We ran transition-state theory with Eckart tunneling on ωB97M-V//ωB97X-D3(BJ) on the gas-phase protolysis Mo(CH2CHCH2)4 + N2H4 → Mo(CH2CHCH2)3(NH2NH) + CH3CHCH2 (remark: this method missed its lab check on rates) and found that its log10(k∞/k_coll) at 100 °C is -18.8, its log10(k∞/k_coll) at 200 °C is -16.0, its log10(k∞/k_coll) at 300 °C is -14.1 and its log10(k∞/k_coll) at 400 °C is -12.7.
We ran transition-state theory with Eckart tunneling on ωB97M-V//ωB97X-D3(BJ) on the gas-phase protolysis Ta(N(CH3)2)5 + CH3CH(CH3)OH → Ta(CH3CH(CH3)O)(N(CH3)2)4 + HN(CH3)2 (remark: this method missed its lab check on rates; overstated, as the saddle lies below the reactants) and found that its log10(k∞/k_coll) at 100 °C is -4.0, its log10(k∞/k_coll) at 200 °C is -4.8, its log10(k∞/k_coll) at 300 °C is -5.3 and its log10(k∞/k_coll) at 400 °C is -5.6.
When the gas-phase reaction InH2F + H2 → InH3 + HF is calculated with transition-state theory with Eckart tunneling on ωB97M-V//ωB97X-D3(BJ) (remark: this method missed its lab check on rates), the log10(k∞/k_coll) at 100 °C is -14.0, the log10(k∞/k_coll) at 200 °C is -11.8, the log10(k∞/k_coll) at 300 °C is -10.3 and the log10(k∞/k_coll) at 400 °C is -9.2.
We ran transition-state theory with Eckart tunneling on ωB97M-V//ωB97X-D3(BJ) on the gas-phase abstraction Cu(iPr-amd) + OH → Cu(CH3CH(CH2)NC(CH3)NCH(CH3)CH3) + H2O (iPr-amd: N,N'-diisopropylacetamidinate) (remark: not checked against measurements; in ωB97M-V at 300 °C it's limited by collisions, so only an upper bound; overstated, as the saddle lies below the reactants; the pair may be trapped as a complex) and found that its log10(k∞/k_coll) at 400 °C is 0.0.
We ran transition-state theory with Eckart tunneling on ωB97M-V//ωB97X-D3(BJ) on the gas-phase reaction in which HBr adds oxidatively to the acetylacetonato complex Ir(acac)(CO)2 to produce IrH(acac)Br(CO)2 (acac: acetylacetonate) (remark: this method missed its lab check on rates; may be far slower at low pressure) and found that its log10(k∞/k_coll) at 100 °C is -11.3, its log10(k∞/k_coll) at 200 °C is -9.8, its log10(k∞/k_coll) at 300 °C is -8.8 and its log10(k∞/k_coll) at 400 °C is -8.0.
When the gas-phase oxidative addition of CH4 to Ru(C6H6) to form RuH(C6H6)(CH3) is calculated with transition-state theory with Eckart tunneling on ωB97M-V//ωB97X-D3(BJ) (ωB97X-V for some structures) (remark: this method missed its lab check on rates; spin-contaminated; a lower saddle may exist; needs a change of spin, so may be far slower; a far lower saddle may exist; may be far slower at low pressure; a path in another spin may be far faster), the log10 of the fraction of collisions leading to reaction at 100 °C (singlet path, high-pressure limit) is -6.2, the log10 of the fraction of collisions leading to reaction at 200 °C (singlet path, high-pressure limit) is -5.6, the log10 of the fraction of collisions leading to reaction at 300 °C (singlet path, high-pressure limit) is -5.2 and the log10 of the fraction of collisions leading to reaction at 400 °C (singlet path, high-pressure limit) is -4.9.
When the gas-phase protolysis Si(CH3)3(N(CH3)2) + CH3SH → Si(CH3)2(N(CH3)2)(SCH3) + CH4 is calculated with transition-state theory with Eckart tunneling on ωB97M-V//ωB97X-D3(BJ) (remark: this method missed its lab check on rates), the log10(k∞/k_coll) at 100 °C is -34.8, the log10(k∞/k_coll) at 200 °C is -28.8, the log10(k∞/k_coll) at 300 °C is -24.8 and the log10(k∞/k_coll) at 400 °C is -22.0.